{"formula": "Ni4GaGe3", "sg": "Pmc2_1", "xc": "DFT-r2SCAN", "unscreened plasma energy of free electrons [eV]": 4.56, "least unscreened plasma energy over polarisations [eV]": 2.96, "lowest plasmon [eV]": 17.82, "plasmonic quality −ε1/ε2 at 633 nm": 0.08, "sunlight absorbed by an opaque piece [%]": 41, "daylight through a 10 nm film [%]": 28}
{"formula": "TaNiPd6", "sg": "I4/mmm", "xc": "DFT-r2SCAN", "unscreened plasma energy of free electrons [eV]": 3.98, "least unscreened plasma energy over polarisations [eV]": 3.68, "lowest plasmon [eV]": 8.70, "plasmonic quality −ε1/ε2 at 633 nm": 0.27, "sunlight absorbed by an opaque piece [%]": 35, "daylight through a 10 nm film [%]": 15}
{"formula": "Cu5AuGe2", "sg": "I4/mmm", "xc": "DFT-r2SCAN", "unscreened plasma energy of free electrons [eV]": 7.81, "lowest plasmon [eV]": 16.10, "plasmonic quality −ε1/ε2 at 633 nm": 2.3, "sunlight absorbed by an opaque piece [%]": 24, "daylight through a 10 nm film [%]": 44, "width of hyperbolic range [eV]": 0.00}
{"formula": "Ti3TcZn2", "sg": "P4/mmm", "xc": "DFT-r2SCAN", "unscreened plasma energy of free electrons [eV]": 2.88, "lowest plasmon [eV]": 15.38, "sunlight absorbed by an opaque piece [%]": 46, "daylight through a 10 nm film [%]": 17, "mean interband ε2 from 800 to 2500 nm": 27}
{"formula": "MgZnGa3", "sg": "P2_1/m", "xc": "DFT-r2SCAN", "unscreened plasma energy of free electrons [eV]": 7.20, "least unscreened plasma energy over polarisations [eV]": 6.25, "lowest plasmon [eV]": 13.26, "plasmonic quality −ε1/ε2 at 633 nm": 1.2, "sunlight absorbed by an opaque piece [%]": 18, "daylight through a 10 nm film [%]": 10}
{"formula": "Sc2Ir", "sg": "Fd-3m", "xc": "DFT-r2SCAN", "unscreened plasma energy of free electrons [eV]": 1.40, "lowest plasmon [eV]": 11.91, "sunlight absorbed by an opaque piece [%]": 43, "daylight through a 10 nm film [%]": 18, "mean interband ε2 from 800 to 2500 nm": 40}
{"formula": "SrGe5", "sg": "Imma", "xc": "DFT-r2SCAN", "unscreened plasma energy of free electrons [eV]": 5.23, "least unscreened plasma energy over polarisations [eV]": 2.19, "lowest plasmon [eV]": 14.40, "sunlight absorbed by an opaque piece [%]": 38, "daylight through a 10 nm film [%]": 14, "width of hyperbolic range [eV]": 0.42}
{"formula": "Nb4WRh", "sg": "P2/m", "xc": "DFT-r2SCAN", "unscreened plasma energy of free electrons [eV]": 4.08, "least unscreened plasma energy over polarisations [eV]": 3.77, "lowest plasmon [eV]": 12.26, "plasmonic quality −ε1/ε2 at 633 nm": 0.43, "sunlight absorbed by an opaque piece [%]": 32, "daylight through a 10 nm film [%]": 16}
{"formula": "Y8PdTe4Se3", "sg": "R-3m", "xc": "r2SCAN+rVV10", "unscreened plasma energy of free electrons [eV]": 2.37, "lowest plasmon [eV]": 15.85, "sunlight absorbed by an opaque piece [%]": 56, "daylight through a 10 nm film [%]": 59, "width of hyperbolic range [eV]": 0.00, "mean interband ε2 from 800 to 2500 nm": 24}
{"formula": "ScCoNiP2", "sg": "I-4m2", "xc": "DFT-r2SCAN", "unscreened plasma energy of free electrons [eV]": 2.12, "least unscreened plasma energy over polarisations [eV]": 1.82, "lowest plasmon [eV]": 19.66, "plasmonic quality −ε1/ε2 at 633 nm": 0.03, "sunlight absorbed by an opaque piece [%]": 44, "daylight through a 10 nm film [%]": 26}
{"formula": "MgRh4Zn2Si", "sg": "P4/mmm", "xc": "DFT-r2SCAN", "unscreened plasma energy of free electrons [eV]": 5.72, "least unscreened plasma energy over polarisations [eV]": 5.48, "lowest plasmon [eV]": 19.45, "sunlight absorbed by an opaque piece [%]": 42, "daylight through a 10 nm film [%]": 25, "width of hyperbolic range [eV]": 0.00}
{"formula": "YAu2Sb", "sg": "I4/mmm", "xc": "DFT-r2SCAN", "unscreened plasma energy of free electrons [eV]": 6.04, "least unscreened plasma energy over polarisations [eV]": 5.51, "lowest plasmon [eV]": 13.38, "plasmonic quality −ε1/ε2 at 633 nm": 0.33, "sunlight absorbed by an opaque piece [%]": 37, "daylight through a 10 nm film [%]": 23}
{"formula": "BaSnTe2F", "sg": "P4/nmm", "xc": "r2SCAN+rVV10", "unscreened plasma energy of free electrons [eV]": 2.39, "least unscreened plasma energy over polarisations [eV]": 0.11, "lowest plasmon [eV]": 12.96, "interband onset [eV]": 0.34, "sunlight absorbed by an opaque piece [%]": 58, "daylight through a 10 nm film [%]": 31}
{"formula": "Sc3MgCu4", "sg": "R-3m", "xc": "DFT-r2SCAN", "unscreened plasma energy of free electrons [eV]": 4.47, "least unscreened plasma energy over polarisations [eV]": 4.37, "lowest plasmon [eV]": 12.88, "plasmonic quality −ε1/ε2 at 633 nm": 0.65, "sunlight absorbed by an opaque piece [%]": 36, "daylight through a 10 nm film [%]": 50}
{"formula": "Rh6SiB3", "sg": "P2_1/m", "xc": "DFT-r2SCAN", "unscreened plasma energy of free electrons [eV]": 2.69, "least unscreened plasma energy over polarisations [eV]": 2.04, "lowest plasmon [eV]": 21.56, "plasmonic quality −ε1/ε2 at 633 nm": 0.16, "sunlight absorbed by an opaque piece [%]": 43, "daylight through a 10 nm film [%]": 33}
{"formula": "Mg8Ir4B", "sg": "Fd-3m", "xc": "DFT-r2SCAN", "unscreened plasma energy of free electrons [eV]": 3.08, "lowest plasmon [eV]": 14.88, "plasmonic quality −ε1/ε2 at 633 nm": 0.07, "sunlight absorbed by an opaque piece [%]": 40, "daylight through a 10 nm film [%]": 21, "mean interband ε2 from 800 to 2500 nm": 34}
{"formula": "FeRhPt2", "sg": "P4/mmm", "xc": "DFT-r2SCAN", "unscreened plasma energy of free electrons [eV]": 5.97, "least unscreened plasma energy over polarisations [eV]": 5.75, "plasmonic quality −ε1/ε2 at 633 nm": 0.27, "sunlight absorbed by an opaque piece [%]": 30, "daylight through a 10 nm film [%]": 11, "width of hyperbolic range [eV]": 0.00}
{"formula": "Pt2P", "sg": "Cmc21", "xc": "DFT-r2SCAN", "unscreened plasma energy of free electrons [eV]": 3.01, "least unscreened plasma energy over polarisations [eV]": 2.35, "lowest plasmon [eV]": 20.23, "sunlight absorbed by an opaque piece [%]": 45, "daylight through a 10 nm film [%]": 21, "width of hyperbolic range [eV]": 0.00}
{"formula": "Zn5GaAl2", "sg": "Immm", "xc": "DFT-r2SCAN", "unscreened plasma energy of free electrons [eV]": 9.30, "least unscreened plasma energy over polarisations [eV]": 8.12, "lowest plasmon [eV]": 13.35, "plasmonic quality −ε1/ε2 at 633 nm": 2.2, "sunlight absorbed by an opaque piece [%]": 11, "daylight through a 10 nm film [%]": 10}
{"formula": "HfCu2Ga3", "sg": "Cmmm", "xc": "DFT-r2SCAN", "unscreened plasma energy of free electrons [eV]": 5.90, "least unscreened plasma energy over polarisations [eV]": 4.36, "lowest plasmon [eV]": 15.19, "sunlight absorbed by an opaque piece [%]": 39, "daylight through a 10 nm film [%]": 20, "width of hyperbolic range [eV]": 0.00}
{"formula": "Ca2AgZnN", "sg": "P2_1/m", "xc": "DFT-r2SCAN", "unscreened plasma energy of free electrons [eV]": 3.33, "least unscreened plasma energy over polarisations [eV]": 1.79, "lowest plasmon [eV]": 9.50, "sunlight absorbed by an opaque piece [%]": 50, "daylight through a 10 nm film [%]": 44, "width of hyperbolic range [eV]": 0.38}
{"formula": "Nb2Ga3Al4", "sg": "C2/m", "xc": "DFT-r2SCAN", "unscreened plasma energy of free electrons [eV]": 2.70, "least unscreened plasma energy over polarisations [eV]": 2.56, "lowest plasmon [eV]": 16.96, "sunlight absorbed by an opaque piece [%]": 47, "daylight through a 10 nm film [%]": 14, "width of hyperbolic range [eV]": 0.00}
{"formula": "La8Al2Sn", "sg": "Immm", "xc": "DFT-r2SCAN", "unscreened plasma energy of free electrons [eV]": 2.35, "lowest plasmon [eV]": 11.25, "plasmonic quality −ε1/ε2 at 633 nm": 0.40, "sunlight absorbed by an opaque piece [%]": 35, "daylight through a 10 nm film [%]": 23, "width of hyperbolic range [eV]": 0.00}
{"formula": "Sr2RhAu3In4", "sg": "P-4m2", "xc": "DFT-r2SCAN", "unscreened plasma energy of free electrons [eV]": 4.53, "least unscreened plasma energy over polarisations [eV]": 2.60, "lowest plasmon [eV]": 10.37, "plasmonic quality −ε1/ε2 at 633 nm": 0.80, "sunlight absorbed by an opaque piece [%]": 33, "daylight through a 10 nm film [%]": 33}